Relaxed structures from a DFT study of an In dangling bond (backed by two P and one O) near the interface of Al2O3 on In-terminated InP(001)

They can include metastable forms and reference structures, such as a clean host or a free molecule. Learned potentials proposed many of the starting structures, and made any amorphous part.

A reaction's end (Al58ClH2In56O98P48, net moment 1 μB), relaxed in r2SCAN:
263
Lattice="11.8136 0 0 0 11.8136 0 0.3338 0.4991 31.6408" pbc="T T T"
In 6.472 5.732 0.014
In 0.509 0.14 0.094
O 7.9 10.856 0.115
In 8.991 3.062 0.159
In 2.769 3.317 0.232
In 11.503 6.31 0.176
In 6.069 0.048 0.429
In 8.931 9.241 0.928
In 2.941 9.098 1.018
P 4.522 4.773 1.53
P 7.409 1.791 1.695
P 10.288 4.659 1.696
P 1.545 1.731 1.824
P 1.356 7.419 1.84
P 7.313 7.503 1.767
P 10.648 10.796 1.864
P 4.553 10.657 2.042
In 5.89 3.292 3.131
In 8.962 0.324 3.199
In 11.82 3.211 3.188
In 3.063 6.079 3.21
In 8.844 6.105 3.251
In 0.048 9.12 3.313
In 2.972 0.347 3.388
In 5.974 9.004 3.37
P 4.539 1.8 4.729
P 10.362 1.791 4.739
P 1.544 4.634 4.675
P 7.372 4.654 4.723
P 10.357 7.595 4.7
P 7.504 10.584 4.67
P 4.415 7.593 4.768
P 1.55 10.572 4.782
In 0.069 6.138 6.149
In 5.997 0.24 6.152
In 11.836 0.262 6.181
In 3 3.201 6.208
In 8.871 3.219 6.215
In 5.937 6.137 6.219
In 8.923 9.1 6.19
In 2.999 9.109 6.261
P 10.384 4.693 7.645
P 1.519 1.718 7.66
P 7.426 1.711 7.675
P 4.462 4.67 7.688
P 1.502 7.614 7.671
P 7.425 7.639 7.655
P 4.508 10.604 7.656
P 10.383 10.582 7.66
In 3.003 0.243 9.134
In 8.908 0.237 9.143
In 5.947 3.191 9.148
In 11.843 3.198 9.123
In 2.986 6.148 9.145
In 8.917 6.17 9.128
In 5.952 9.11 9.14
In 11.843 9.1 9.141
P 4.465 1.724 10.616
P 10.386 1.715 10.606
P 1.481 4.694 10.598
P 7.438 4.687 10.59
P 4.479 7.613 10.599
P 10.384 7.623 10.63
P 1.504 10.586 10.596
P 7.432 10.573 10.611
In 2.952 3.21 12.046
In 2.957 9.066 12.034
In 11.844 0.233 12.107
In 5.973 0.259 12.075
In 8.922 3.221 12.06
In 11.851 6.149 12.131
In 5.971 6.154 12.091
In 8.892 9.09 12.092
P 4.454 10.542 13.445
P 1.475 1.779 13.549
P 7.453 1.765 13.532
P 4.432 4.68 13.511
P 10.385 4.648 13.603
P 1.508 7.648 13.599
P 7.47 7.591 13.596
P 10.344 10.565 13.576
In 3.006 0.243 14.866
In 5.973 9.164 14.943
In 8.913 0.293 15.035
In 5.857 3.159 14.96
In 2.989 6.129 15.034
In 11.841 3.208 15.142
In 8.942 6.101 15.123
In 11.745 9.035 15.084
P 1.409 10.722 16.346
P 4.61 1.466 16.406
P 4.607 7.579 16.439
P 7.283 10.756 16.439
P 7.327 4.585 16.506
P 1.537 4.716 16.582
P 10.432 1.634 16.657
P 10.483 7.456 16.703
In 2.944 9.093 17.452
In 8.823 9.13 17.526
In 3.017 2.933 17.58
In 8.631 2.89 17.912
In 6.347 6.429 17.945
In 0.36 0.379 18.186
In 6.006 0.298 18.411
In 0.361 6.152 18.441
O 1.458 7.925 18.364
O 7.308 8.1 18.595
O 1.516 2.007 18.761
O 4.37 3.291 19.149
O 7.714 1.444 19.167
Cl 9.406 4.857 19.302
O 2.612 10.149 19.317
O 8.577 10.247 19.366
O 3.321 6.018 19.648
Al 1.266 8.966 19.748
O 4.314 0.641 19.797
O 5.568 10.159 19.833
O 0.736 4.592 19.935
Al 4.525 4.835 19.914
Al 7.105 9.276 19.907
O 6.011 5.816 19.957
O 11.366 9.324 19.988
O 11.521 11.755 20.115
Al 1.133 2.907 20.207
Al 10.058 10.644 20.318
Al 3.94 10.794 20.324
Al 4.307 2.202 20.713
O 11.731 6.966 20.66
H 8.634 3.754 20.94
Al 7.907 1.416 20.952
O 11.471 2.419 21.03
Al 3.054 6.809 21.137
O 2.24 8.329 21.11
O 6.239 2.336 21.204
O 9.491 0.448 21.344
O 2.546 2.855 21.258
Al 0.448 5.514 21.392
O 7.137 8.214 21.383
O 4.558 4.081 21.544
Al 6.154 6.72 21.513
Al 10.93 8.341 21.512
O 8.754 3.037 21.598
O 9.532 9.555 21.628
Al 11.381 0.735 21.787
O 3.18 10.629 22.016
O 4.502 6.91 22.143
O 7.25 11.986 22.125
Al 10.452 3.246 22.192
O 2.096 5.646 22.164
Al 6.134 3.784 22.338
O 4.257 1.193 22.36
O 10.961 4.901 22.443
O 1.22 0.842 22.594
Al 2.963 4.048 22.601
O 6.804 5.425 22.577
O 9.824 7.381 22.645
Al 2.132 9.244 22.641
Al 8.429 8.568 22.684
O 0.308 9.065 22.686
Al 5.917 1.059 22.853
Al 8.924 11.519 23.01
Al 2.85 12.115 23.009
O 10.807 11.461 23.232
O 10.994 2.284 23.514
O 6.416 2.671 23.648
Al 10.214 6.03 23.675
O 1.573 3.69 23.788
O 4.182 4.678 23.839
O 2.849 8.076 23.801
Al 3.784 6.531 23.943
O 8.482 9.991 23.865
Al 1.031 1.981 24.005
O 7.561 7.7 24.026
Al 11.744 10.22 24
O 8.777 1.151 24.135
Al 7.181 6.014 24.268
O 1.759 10.311 24.263
O 8.884 5.181 24.438
O 6.125 0.401 24.594
O 2.772 1.215 24.561
O 11.688 6.352 24.625
Al 7.278 1.722 24.843
Al 1.136 5.076 24.89
O 5.263 6.794 24.878
Al 10.252 1.623 25.126
Al 2.371 8.948 25.269
Al 8.131 8.953 25.296
Al 4.979 4.597 25.436
O 6.734 4.759 25.437
O 2.616 5.877 25.363
O 10.957 9.555 25.427
O 12.039 1.386 25.454
O 6.315 9.543 25.586
O 9.406 7.575 25.758
Al 8.468 4.126 25.91
Al 11.331 7.759 25.897
O 10.167 3.312 25.991
Al 3.663 1.398 26.091
Al 5.371 8.138 26.063
Al 6.045 11.217 26.072
O 4.561 2.983 26.153
O 7.777 2.499 26.276
O 1.214 8.292 26.399
O 3.699 8.718 26.384
O 9.68 0.454 26.487
O 1.007 4.263 26.474
O 4.535 11.802 26.745
O 8.549 9.716 26.901
Al 10.231 10.511 26.902
Al 0.731 0.953 27.041
O 4.466 5.332 27.058
Al 2.592 5.056 27.174
O 11.063 6.527 27.215
O 2.368 1.434 27.334
Al 11.375 3.575 27.265
Al 9.299 6.639 27.251
O 6.53 7.441 27.255
O 12.032 11.154 27.265
O 8.623 5.041 27.449
O 6.908 12.077 27.406
Al 8.392 1.282 27.614
Al 2.571 8.07 27.777
Al 4.797 3.633 27.924
O 11.504 1.978 28.064
O 1.898 6.405 28.114
Al 5.532 6.326 28.303
Al 7.625 8.855 28.262
O 3.055 3.779 28.404
O 10.777 9.415 28.429
Al 5.366 12.137 28.543
O 4.874 2.051 28.625
Al 12.059 6.122 28.577
O 4.124 7.536 28.58
O 6.048 9.69 28.607
O 6.142 4.621 28.668
O 8.812 7.471 28.668
O 8.547 2.672 28.782
O 11.646 4.419 28.838
Al 0.379 10.347 28.801
Al 7.873 4.255 28.927
O 1.975 9.508 28.874
Al 3.055 1.907 28.97
O 9.202 12.114 29.038
O 3.669 11.932 29.348
Al 10.645 1.214 29.446
Al 5.153 8.564 29.584
Al 9.981 8.395 29.691
O 11.45 7.111 29.817
O 8.44 9.539 29.768
O 6.122 7.112 29.934
O 11.774 11.697 29.919
Al 3 10.496 29.988
Al 8.036 11.209 30.009
O 6.436 12.017 30.019
O 1.718 2.139 30.154
Al 0.558 3.488 30.196
O 8.129 4.852 30.618
O 10.901 2.479 30.744
O 4.163 9.382 30.731
H 4.267 2.967 30.875
O 1.282 4.744 31.194
O 10.362 8.456 31.436
O 2.097 10.834 31.446

A reaction's end (Al58ClH2In56O98P48, net moment 1 μB), relaxed in r2SCAN under constraints:
263
Lattice="11.8136 0 0 0 11.8136 0 0.3338 0.4991 31.6408" pbc="T T T"
In 6.47 5.736 0.012
In 0.505 0.139 0.089
O 7.898 10.845 0.112
In 8.99 3.065 0.154
In 2.77 3.311 0.228
In 11.502 6.312 0.164
In 6.07 0.044 0.428
In 8.935 9.236 0.928
In 2.941 9.1 1.018
P 4.531 4.761 1.531
P 7.42 1.782 1.694
P 10.3 4.655 1.691
P 1.554 1.722 1.824
P 1.364 7.41 1.835
P 7.325 7.494 1.772
P 10.657 10.784 1.865
P 4.562 10.648 2.043
In 5.906 3.283 3.135
In 8.975 0.316 3.202
In 11.834 3.206 3.187
In 3.076 6.072 3.208
In 8.862 6.096 3.254
In 0.062 9.11 3.316
In 2.986 0.341 3.391
In 5.986 8.996 3.374
P 4.561 1.785 4.734
P 10.385 1.777 4.741
P 1.565 4.622 4.677
P 7.396 4.639 4.726
P 10.379 7.581 4.707
P 7.522 10.572 4.675
P 4.435 7.578 4.773
P 1.571 10.558 4.784
In 6.021 0.227 6.163
In 11.861 0.248 6.188
In 3.026 3.19 6.212
In 8.899 3.204 6.222
In 0.096 6.125 6.158
In 5.965 6.123 6.224
In 8.947 9.089 6.196
In 3.022 9.097 6.267
P 1.552 1.699 7.665
P 7.46 1.692 7.685
P 4.497 4.648 7.693
P 10.422 4.67 7.652
P 1.536 7.597 7.681
P 7.456 7.62 7.662
P 4.538 10.584 7.668
P 10.414 10.563 7.669
In 3.037 0.23 9.145
In 11.886 3.18 9.137
In 8.957 6.151 9.131
In 8.945 0.218 9.156
In 5.981 3.17 9.16
In 3.03 6.131 9.151
In 5.985 9.088 9.155
In 11.874 9.079 9.154
P 4.508 1.697 10.632
P 10.43 1.695 10.619
P 1.542 4.667 10.607
P 7.478 4.67 10.593
P 4.524 7.582 10.617
P 10.43 7.587 10.641
P 7.475 10.547 10.621
P 1.544 10.565 10.604
In 2.994 9.042 12.045
In 6.014 0.224 12.094
In 11.89 0.211 12.12
In 3.024 3.204 12.072
In 8.964 3.209 12.066
In 6.029 6.128 12.116
In 11.918 6.119 12.141
In 8.929 9.052 12.1
P 1.539 1.758 13.55
P 7.49 1.752 13.527
P 4.519 10.48 13.461
P 10.437 4.63 13.601
P 4.515 4.652 13.556
P 1.561 7.62 13.612
P 7.513 7.569 13.621
P 10.394 10.524 13.562
In 3.06 12.007 14.84
In 8.937 0.251 14.997
In 5.972 3.162 15.033
In 5.968 9.061 15.025
In 11.845 3.141 15.132
In 9.033 6.112 15.138
In 3.137 6.194 15.054
In 11.776 8.996 15.097
P 1.494 10.668 16.328
P 4.669 1.411 16.388
P 7.302 10.744 16.411
P 7.575 4.473 16.542
P 1.641 4.659 16.479
P 10.494 1.514 16.596
P 4.746 7.457 16.602
P 10.551 7.447 16.74
In 3.071 9.079 17.447
In 3.028 2.835 17.531
In 8.851 9.118 17.508
In 0.399 0.305 18.148
In 8.904 2.818 18.157
In 6.895 6.207 18.19
O 1.487 7.998 18.32
In 6.011 12.07 18.391
In 0.911 6.051 18.478
O 7.232 8.182 18.509
O 1.477 1.997 18.713
O 4.319 3.346 19.089
O 7.605 1.381 19.193
O 2.609 10.205 19.29
O 8.565 10.256 19.339
O 3.019 5.991 19.644
Al 1.264 9.012 19.724
O 4.31 0.691 19.774
Al 4.365 4.908 19.824
Cl 8.885 5.72 19.802
O 5.563 10.231 19.781
O 0.591 4.544 19.938
O 5.763 5.968 19.931
Al 7.084 9.296 19.869
O 11.361 9.339 19.958
O 11.482 11.772 20.081
Al 1.065 2.863 20.173
Al 10.03 10.649 20.297
Al 3.925 10.851 20.309
Al 4.295 2.258 20.674
O 11.866 7.016 20.707
Al 7.83 1.475 20.959
O 11.432 2.4 21.041
H 8.444 3.876 21.113
O 2.273 8.409 21.087
O 2.479 2.836 21.208
Al 2.929 6.825 21.167
O 9.449 0.456 21.345
O 6.144 2.433 21.27
O 4.411 4.162 21.446
Al 0.373 5.501 21.395
O 7.075 8.25 21.363
O 8.739 3.049 21.542
Al 6.083 6.755 21.503
Al 10.942 8.347 21.49
O 9.522 9.536 21.589
Al 11.338 0.72 21.773
O 3.186 10.676 22.013
O 4.412 6.902 22.128
O 7.198 12.048 22.134
Al 10.402 3.236 22.185
O 2.026 5.629 22.194
O 4.202 1.275 22.361
O 10.906 4.894 22.444
Al 5.828 3.896 22.512
Al 2.89 4.021 22.547
O 1.18 0.831 22.593
O 6.707 5.462 22.578
Al 8.416 8.571 22.648
Al 2.128 9.291 22.633
O 9.838 7.405 22.657
O 0.307 9.113 22.659
Al 5.872 1.145 22.841
Al 8.875 11.554 23.005
Al 2.83 12.153 23
O 10.766 11.473 23.235
O 10.958 2.302 23.526
O 6.379 2.711 23.689
O 4.293 4.579 23.745
Al 10.194 6.04 23.678
O 1.558 3.664 23.772
O 2.819 8.086 23.788
O 8.451 10.001 23.829
Al 3.763 6.54 23.895
Al 0.986 1.97 23.999
O 7.541 7.706 24.004
Al 11.725 10.237 23.987
O 8.74 1.163 24.15
Al 7.173 6.017 24.247
O 1.744 10.324 24.264
O 8.857 5.182 24.424
O 6.078 0.424 24.586
O 2.737 1.217 24.567
O 11.688 6.339 24.617
Al 7.237 1.736 24.852
Al 1.134 5.059 24.86
O 5.221 6.776 24.863
Al 10.22 1.632 25.128
O 2.674 5.787 25.27
Al 2.353 8.961 25.259
Al 8.115 8.962 25.265
Al 4.944 4.642 25.443
O 6.709 4.788 25.445
O 10.946 9.556 25.414
O 12.008 1.393 25.458
O 6.292 9.545 25.569
O 9.395 7.57 25.732
Al 8.44 4.134 25.907
Al 11.319 7.758 25.88
O 10.144 3.322 25.995
Al 5.353 8.135 26.045
Al 3.645 1.408 26.085
Al 6.019 11.224 26.051
O 4.518 3.014 26.155
O 7.751 2.51 26.285
O 1.205 8.278 26.381
O 3.683 8.711 26.372
O 9.663 0.457 26.489
O 1.006 4.267 26.457
O 4.514 11.807 26.741
O 8.536 9.713 26.876
Al 10.217 10.513 26.888
Al 0.718 0.954 27.037
O 4.439 5.348 27.075
Al 2.583 5.025 27.183
O 11.048 6.53 27.203
Al 9.285 6.643 27.233
O 6.504 7.443 27.244
O 2.353 1.438 27.334
Al 11.367 3.577 27.253
O 12.021 11.153 27.255
O 8.606 5.048 27.446
O 6.893 12.074 27.392
Al 8.373 1.286 27.613
Al 2.564 8.07 27.769
Al 4.788 3.633 27.927
O 11.495 1.983 28.06
O 1.89 6.399 28.078
Al 7.611 8.862 28.243
Al 5.515 6.333 28.306
O 3.046 3.771 28.419
O 10.763 9.417 28.416
Al 5.358 12.129 28.535
O 4.867 2.045 28.615
Al 12.05 6.126 28.559
O 4.107 7.545 28.587
O 8.798 7.477 28.649
O 6.034 9.697 28.597
O 6.129 4.626 28.667
O 8.533 2.675 28.784
O 11.651 4.421 28.825
Al 0.365 10.348 28.792
Al 7.862 4.26 28.924
O 1.962 9.507 28.866
Al 3.049 1.897 28.97
O 9.19 12.119 29.037
O 3.66 11.928 29.345
Al 10.635 1.217 29.441
Al 5.146 8.572 29.581
Al 9.967 8.396 29.676
O 11.451 7.116 29.802
O 8.427 9.54 29.75
O 6.113 7.118 29.933
O 11.764 11.698 29.912
Al 2.988 10.492 29.984
Al 8.03 11.207 30.005
O 6.43 12.016 30.016
O 1.712 2.131 30.154
Al 0.558 3.487 30.186
O 8.124 4.857 30.616
O 10.898 2.483 30.737
O 4.157 9.387 30.729
H 4.267 2.96 30.871
O 1.286 4.74 31.186
O 10.351 8.451 31.421
O 2.087 10.828 31.444

A reaction's end (Al58ClH2In56O98P48, net moment 1 μB), relaxed in r2SCAN:
263
Lattice="11.8136 0 0 0 11.8136 0 0.3338 0.4991 31.6408" pbc="T T T"
In 6.453 5.714 0.006
In 0.493 0.155 0.064
In 8.983 3.06 0.148
O 7.871 10.868 0.1
In 2.749 3.308 0.213
In 11.513 6.291 0.16
In 6.047 0.06 0.413
In 8.903 9.235 0.873
In 2.918 9.103 0.995
P 4.506 4.758 1.533
P 7.399 1.788 1.691
P 10.28 4.654 1.69
P 1.53 1.724 1.815
P 1.349 7.415 1.834
P 7.301 7.494 1.753
P 10.626 10.784 1.835
P 4.539 10.651 2.029
In 5.879 3.281 3.129
In 8.949 0.307 3.181
In 11.803 3.199 3.18
In 3.052 6.074 3.203
In 8.832 6.098 3.237
In 11.838 9.115 3.289
In 2.956 0.333 3.377
In 5.958 8.992 3.353
P 4.526 1.782 4.728
P 10.348 1.771 4.735
P 1.531 4.621 4.671
P 7.366 4.642 4.722
P 10.347 7.584 4.694
P 7.489 10.57 4.664
P 4.406 7.582 4.769
P 1.531 10.556 4.774
In 5.982 0.221 6.148
In 11.867 6.12 6.142
In 11.819 0.242 6.177
In 2.986 3.184 6.2
In 8.861 3.199 6.212
In 5.925 6.119 6.215
In 8.909 9.084 6.181
In 2.978 9.089 6.255
P 1.505 1.698 7.658
P 7.417 1.687 7.68
P 4.452 4.647 7.688
P 10.375 4.674 7.651
P 1.49 7.586 7.678
P 7.415 7.619 7.656
P 4.492 10.58 7.658
P 10.37 10.557 7.665
In 2.984 0.221 9.129
In 8.894 0.207 9.149
In 5.933 3.164 9.148
In 11.838 3.18 9.125
In 2.973 6.115 9.149
In 8.901 6.148 9.13
In 5.937 9.082 9.137
In 11.821 9.063 9.144
P 4.452 1.691 10.618
P 10.376 1.696 10.604
P 1.491 4.651 10.623
P 7.416 4.669 10.597
P 4.471 7.578 10.605
P 1.498 10.544 10.592
P 7.413 10.539 10.62
P 10.367 7.589 10.652
In 2.956 9.034 12.04
In 5.943 0.217 12.081
In 11.84 0.202 12.08
In 2.966 3.168 12.081
In 8.904 3.199 12.055
In 5.948 6.121 12.11
In 11.847 6.106 12.138
In 8.854 9.046 12.11
P 1.51 1.678 13.547
P 7.408 1.752 13.511
P 4.455 10.488 13.475
P 10.295 10.585 13.54
P 4.446 4.637 13.568
P 10.386 4.594 13.603
P 1.504 7.619 13.599
P 7.422 7.557 13.638
In 3.014 11.968 14.932
In 8.858 0.323 15.034
In 5.898 3.135 15.034
In 5.923 9.115 15.033
In 11.715 9.065 14.995
In 11.777 3.026 15.099
In 2.982 6.104 15.053
In 8.935 6.058 15.103
P 4.609 1.436 16.435
P 1.416 10.606 16.38
P 1.525 4.551 16.474
P 4.577 7.502 16.534
P 7.267 10.743 16.459
P 10.584 1.35 16.61
P 7.445 4.495 16.594
P 10.462 7.513 16.562
In 2.827 8.912 17.611
In 8.838 9.133 17.568
In 3.032 2.893 17.664
In 8.813 2.873 18.048
In 6.425 6.383 17.992
In 11.99 5.882 18.169
In 6.007 0.315 18.43
O 1.31 7.68 18.419
O 7.27 8.138 18.59
In 1.056 11.734 18.654
O 1.546 1.944 18.842
H 10.325 2.663 18.909
O 7.719 1.384 19.115
O 4.428 3.326 19.144
Cl 9.613 5.484 19.136
O 2.651 10.311 19.227
O 8.586 10.248 19.398
O 3.479 6.058 19.659
O 4.298 0.7 19.762
O 5.592 10.242 19.814
O 0.745 4.649 19.898
Al 0.873 8.356 19.939
Al 7.102 9.308 19.92
Al 4.624 4.827 19.984
O 6.138 5.779 19.99
O 11.175 9.247 19.986
Al 1.119 2.941 20.231
Al 3.959 10.858 20.321
O 11.623 11.68 20.289
Al 10.051 10.703 20.359
Al 4.366 2.245 20.747
Al 7.943 1.429 20.93
O 11.824 7.102 20.907
O 11.415 2.492 21.001
O 2.297 8.364 21.026
O 6.237 2.186 21.115
Al 3.138 6.837 21.136
O 2.587 2.95 21.233
O 9.524 0.502 21.311
Al 0.474 5.519 21.403
O 7.131 8.261 21.397
Al 6.21 6.715 21.54
O 8.521 3.096 21.63
O 4.75 4.031 21.58
Al 10.814 8.441 21.657
O 9.478 9.708 21.753
Al 11.359 0.835 21.859
O 3.17 10.674 21.981
Al 10.242 3.296 22.1
Al 6.685 3.693 22.103
O 2.149 5.672 22.116
O 7.285 11.954 22.112
O 4.561 6.947 22.158
O 4.258 1.188 22.349
O 10.905 4.934 22.373
O 1.231 0.93 22.579
Al 3.062 4.091 22.588
O 6.913 5.451 22.568
Al 2.134 9.291 22.572
O 9.746 7.447 22.687
O 0.309 9.171 22.666
Al 5.94 1.083 22.794
Al 8.346 8.639 22.751
Al 8.92 11.501 23.001
Al 2.842 12.149 23.02
O 10.802 11.532 23.285
O 10.947 2.329 23.421
O 6.486 2.694 23.552
Al 10.206 6.043 23.633
O 1.573 3.767 23.75
O 2.831 8.122 23.75
O 4.124 4.763 23.87
O 8.441 10.028 23.943
Al 1.025 2.076 23.968
Al 3.773 6.579 23.965
Al 11.774 10.304 24.018
O 8.77 1.14 24.126
O 7.516 7.734 24.071
O 1.789 10.382 24.238
Al 7.201 6.026 24.26
O 8.901 5.215 24.448
O 6.103 0.452 24.57
O 2.767 1.28 24.55
O 11.676 6.396 24.577
Al 7.279 1.759 24.792
Al 1.136 5.131 24.869
O 5.245 6.834 24.9
Al 10.245 1.638 25.065
Al 2.372 8.992 25.23
Al 8.108 8.977 25.35
O 12.033 1.449 25.406
Al 4.999 4.618 25.398
O 6.747 4.784 25.434
O 2.574 5.975 25.382
O 10.963 9.592 25.409
O 6.305 9.587 25.624
O 9.399 7.621 25.772
Al 8.476 4.141 25.9
Al 11.324 7.797 25.872
O 10.166 3.328 25.959
Al 6.037 11.273 26.045
Al 3.665 1.439 26.069
O 4.577 3.01 26.131
Al 5.368 8.172 26.075
O 7.772 2.515 26.247
O 1.004 4.301 26.447
O 1.212 8.339 26.364
O 3.693 8.771 26.353
O 9.692 0.481 26.47
O 4.53 11.845 26.739
O 8.557 9.746 26.937
Al 10.232 10.543 26.89
Al 0.725 0.997 26.995
O 4.469 5.355 27.031
Al 2.592 5.106 27.145
Al 11.371 3.606 27.231
O 11.073 6.554 27.188
Al 9.307 6.66 27.246
O 12.036 11.194 27.233
O 2.361 1.47 27.311
O 6.551 7.472 27.256
O 8.639 5.057 27.442
O 6.9 12.105 27.398
Al 8.393 1.299 27.578
Al 2.572 8.111 27.739
Al 4.792 3.668 27.893
O 11.507 2.012 28.04
O 1.907 6.449 28.103
Al 5.539 6.344 28.275
Al 7.651 8.866 28.288
O 3.048 3.817 28.378
O 10.8 9.436 28.418
Al 12.068 6.15 28.549
O 4.142 7.579 28.528
Al 5.361 12.191 28.525
O 4.863 2.094 28.615
O 6.151 4.639 28.638
O 8.834 7.481 28.679
O 6.098 9.701 28.67
O 8.57 2.685 28.756
O 11.647 4.448 28.812
O 1.985 9.547 28.844
Al 0.392 10.387 28.768
Al 3.045 1.945 28.943
Al 7.878 4.263 28.906
O 9.192 12.124 29.016
O 3.668 11.967 29.336
Al 10.626 1.245 29.408
Al 5.155 8.57 29.583
Al 10.018 8.408 29.686
O 11.472 7.128 29.803
O 8.484 9.553 29.795
O 6.092 7.098 29.937
O 11.771 11.735 29.888
Al 3.004 10.523 29.967
Al 8.019 11.221 29.984
O 6.429 12.061 30.004
O 1.722 2.176 30.146
Al 0.546 3.512 30.168
O 8.116 4.844 30.611
O 10.895 2.499 30.722
O 4.147 9.39 30.716
H 4.277 2.985 30.873
O 1.266 4.758 31.189
O 10.377 8.439 31.441
O 2.089 10.853 31.424
